short-circuited SrRuO₃/BaTiO₃/SrRuO₃ (001) capacitor with a tetragonal P4mm film and SrO-terminated electrodes, 25 cation planes thick, ending in TiO2, cubic perovskite SrRuO3 strained to fit the film, abrupt single-domain model
functional: RPBE on r²SCAN+rVV10 geometries
remark: the same calculation in HSE06 missed its lab check; a band edge is near the Fermi level in r2SCAN+rVV10, so carriers may spill into the film
Schottky barrier for electrons ΦBn (P away from the contact): 0.95 eV
n-type SBH (polarization into the interface): 0.11 eV
p-type SBH (polarization away from the interface): 0.95 eV
Schottky barrier for holes ΦBp (P toward the contact): 1.78 eV

short-circuited metal-insulator-metal stack (metal: Au(111), insulator: wurtzite Al₀.₆₇Sc₀.₃₃N(0001)), 8 cation planes thick, ordered alloy with zigzag chains of the rarer cation, fcc Au strained to fit the film, abrupt single-domain model
functional: self-consistent HSE06 on r²SCAN+rVV10 geometries
remark: the same calculation in HSE06 missed its lab check; an electrode reconstructed; a hybrid is unreliable in the metal
Schottky barrier for electrons ΦBn (P away from the contact): 2.74 eV
n-type SBH (polarization into the interface): 1.94 eV
p-type SBH (polarization away from the interface): 1.24 eV
Schottky barrier for holes ΦBp (P toward the contact): 2.04 eV

shorted metal-ferroelectric-metal structure of Pca2_1 Hf₀.₅Zr₀.₅O₂(001) with Mo(110) as top and bottom electrodes, 8 cation planes thick, ordered alloy, at -1% biaxial strain, bcc Mo strained to fit the film, abrupt single-domain model, polarization counted from cubic fluorite
functional: RPBE on r²SCAN+rVV10 geometries
remark: the same calculation in HSE06 missed its lab check
Schottky barrier for electrons ΦBn (P away from the contact): 1.72 eV
n-type SBH (polarization into the interface): 1.71 eV
p-type SBH (polarization away from the interface): 2.46 eV
Schottky barrier for holes ΦBp (P toward the contact): 2.46 eV

wurtzite AlN(0001) film sandwiched between Si-terminated CoSi₂(001) electrodes under short-circuit conditions, 8 cation planes thick, fluorite-type CoSi2 strained to fit the film, abrupt single-domain model
functional: PBEsol with a finer k-mesh on r²SCAN+rVV10 geometries
remark: the same calculation in HSE06 missed its lab check; an electrode reconstructed
Schottky barrier for electrons ΦBn (P away from the contact): 1.14 eV
n-type SBH (polarization into the interface): 2.21 eV
p-type SBH (polarization away from the interface): 3.11 eV
Schottky barrier for holes ΦBp (P toward the contact): 2.04 eV

shorted metal-ferroelectric-metal structure of Pca2_1 Hf₀.₅Zr₀.₅O₂(111) with Ru(0001) as top and bottom electrodes, 6 cation planes thick, ordered alloy, hcp Ru strained to fit the film, abrupt single-domain model, polarization counted from cubic fluorite, with 1 O removed for each outermost cation at its top interface, polarized away from the top interface
functional: RPBE on r²SCAN+rVV10 geometries
remark: the same calculation in HSE06 missed its lab check
Schottky barrier for electrons ΦBn (P away from the contact): 1.39 eV
n-type SBH (polarization into the interface): 1.76 eV
p-type SBH (polarization away from the interface): 2.74 eV
Schottky barrier for holes ΦBp (P toward the contact): 2.37 eV

a shorted capacitor of polar (Pca21) HfO2 (001) between B-ended ZrB2(0001) electrodes, 8 cation planes thick, AlB2-type ZrB2 strained to fit the film, abrupt single-domain model, polarization counted from cubic fluorite
functional: r²SCAN+rVV10
remark: the same calculation in HSE06 missed its lab check
Schottky barrier for electrons ΦBn (P away from the contact): 2.44 eV
n-type SBH (polarization into the interface): 3.18 eV
p-type SBH (polarization away from the interface): 2.64 eV
Schottky barrier for holes ΦBp (P toward the contact): 1.90 eV

a shorted capacitor of tetragonal (P4mm) PbTiO3 (001) between Pt(001) electrodes, 17 cation planes thick, ending in TiO2, fcc Pt strained to fit the film, abrupt single-domain model, with Hf in place of all the outermost cations at its top interface, polarized away from the top interface
functional: PBEsol with a finer k-mesh on r²SCAN+rVV10 geometries
remark: the same calculation in HSE06 missed its lab check
Schottky barrier for electrons ΦBn (P away from the contact): 0.44 eV
n-type SBH (polarization into the interface): 0.34 eV
p-type SBH (polarization away from the interface): 1.26 eV
Schottky barrier for holes ΦBp (P toward the contact): 1.36 eV

short-circuited metal-insulator-metal stack (metal: Rh(110), insulator: wurtzite AlN(0001)), 8 cation planes thick, fcc Rh strained to fit the film, abrupt single-domain model
functional: RPBE on r²SCAN+rVV10 geometries
remark: the same calculation in HSE06 missed its lab check
Schottky barrier for electrons ΦBn (P away from the contact): 3.13 eV
n-type SBH (polarization into the interface): 2.17 eV
p-type SBH (polarization away from the interface): 1.18 eV
Schottky barrier for holes ΦBp (P toward the contact): 2.14 eV

a shorted capacitor of polar (Pca21) Hf0.5Zr0.5O2 (001) between Ti-ended TiN(111) electrodes, 8 cation planes thick, ordered alloy, rock-salt TiN strained to fit the film, abrupt single-domain model, polarization counted from cubic fluorite
functional: PBEsol with a finer k-mesh on r²SCAN+rVV10 geometries
remark: the same calculation in HSE06 missed its lab check; the film became distorted at an interface
Schottky barrier for electrons ΦBn (P away from the contact): 0.70 eV
n-type SBH (polarization into the interface): 0.44 eV
p-type SBH (polarization away from the interface): 3.31 eV
Schottky barrier for holes ΦBp (P toward the contact): 3.57 eV

a shorted capacitor of polar (Pca21) HfO2 (001) between O-ended IrO2(100) electrodes, 8 cation planes thick, rutile IrO2 strained to fit the film, abrupt single-domain model, polarization counted from cubic fluorite
functional: PBEsol with a finer k-mesh on r²SCAN+rVV10 geometries
remark: the same calculation in HSE06 missed its lab check; the electrode is strained by up to 5.1%; the film became distorted at an interface
Schottky barrier for electrons ΦBn (P away from the contact): 3.43 eV
n-type SBH (polarization into the interface): 1.65 eV
p-type SBH (polarization away from the interface): 0.93 eV
Schottky barrier for holes ΦBp (P toward the contact): 2.70 eV

a shorted capacitor of wurtzite Ga0.67Sc0.33N (0001) between N-ended TaN(111) electrodes, 8 cation planes thick, ordered alloy with zigzag chains of the rarer cation, rock-salt TaN strained to fit the film, abrupt single-domain model
functional: RPBE on r²SCAN+rVV10 geometries
remark: the same calculation in HSE06 missed its lab check; the electrode is strained by up to 6.5%; an electrode reconstructed
Schottky barrier for electrons ΦBn (P away from the contact): 1.40 eV
n-type SBH (polarization into the interface): 1.08 eV
p-type SBH (polarization away from the interface): 1.76 eV
Schottky barrier for holes ΦBp (P toward the contact): 2.08 eV

a shorted capacitor of polar (Pca21) ZrO2 (001) between NiO2-ended LaNiO3(001) electrodes, 8 cation planes thick, cubic perovskite LaNiO3 strained to fit the film, abrupt single-domain model, polarization counted from cubic fluorite
functional: r²SCAN+rVV10
remark: the same calculation in HSE06 missed its lab check; the electrode is strained by up to 5.7%; an electrode reconstructed; carriers spilled into the film in r2SCAN+rVV10, so barriers and fields reflect a pinned band edge, not the interface
Schottky barrier for electrons ΦBn (P away from the contact): 4.44 eV
n-type SBH (polarization into the interface): 4.04 eV
p-type SBH (polarization away from the interface): -0.02 eV
Schottky barrier for holes ΦBp (P toward the contact): 0.38 eV

a shorted capacitor of tetragonal (P4mm) KNbO3 (001) between IrO2-ended SrIrO3(001) electrodes, 17 cation planes thick, ending in KO, cubic perovskite SrIrO3 strained to fit the film, abrupt single-domain model
functional: PBEsol on r²SCAN+rVV10 geometries
remark: the same calculation in HSE06 missed its lab check; sensitive to spin; a band edge may be pinned at the Fermi level
Schottky barrier for electrons ΦBn (P away from the contact): 0.97 eV
n-type SBH (polarization into the interface): 0.12 eV
p-type SBH (polarization away from the interface): 0.57 eV
Schottky barrier for holes ΦBp (P toward the contact): 1.42 eV

ferroelectric Pca2_1 Hf₀.₅Zr₀.₅O₂(001) film sandwiched between Ti-terminated TiC(111) electrodes under short-circuit conditions, 8 cation planes thick, ordered alloy, rock-salt TiC strained to fit the film, abrupt single-domain model, polarization counted from cubic fluorite
functional: spin-polarized r²SCAN+rVV10 on geometries relaxed without spin
remark: the same calculation in HSE06 missed its lab check; the film became distorted at an interface
Schottky barrier for electrons ΦBn (P away from the contact): 0.72 eV
n-type SBH (polarization into the interface): 0.48 eV
p-type SBH (polarization away from the interface): 3.86 eV
Schottky barrier for holes ΦBp (P toward the contact): 4.10 eV

wurtzite Al₀.₆₇Sc₀.₃₃N(0001) film sandwiched between Ti-terminated TiN(111) electrodes under short-circuit conditions, 8 cation planes thick, ordered alloy with zigzag chains of the rarer cation, at +1% biaxial strain, rock-salt TiN strained to fit the film, abrupt single-domain model
functional: TASK on r²SCAN+rVV10 geometries
remark: the same calculation in HSE06 missed its lab check
Schottky barrier for electrons ΦBn (P away from the contact): 0.84 eV
n-type SBH (polarization into the interface): 1.99 eV
p-type SBH (polarization away from the interface): 3.09 eV
Schottky barrier for holes ΦBp (P toward the contact): 1.95 eV

short-circuited CoSi₂(001)/Hf₀.₅Zr₀.₅O₂(001)/CoSi₂(001) capacitor with a ferroelectric Pca2_1 film and Si-terminated electrodes, 6 cation planes thick, ordered alloy, fluorite-type CoSi2 strained to fit the film, abrupt single-domain model, polarization counted from cubic fluorite
functional: TASK on r²SCAN+rVV10 geometries
remark: the same calculation in HSE06 missed its lab check; the electrode is strained by up to 5.1%; the film is so thin that its interfaces distort its middle
Schottky barrier for electrons ΦBn (P away from the contact): 1.88 eV
n-type SBH (polarization into the interface): 1.83 eV
p-type SBH (polarization away from the interface): 3.50 eV
Schottky barrier for holes ΦBp (P toward the contact): 3.55 eV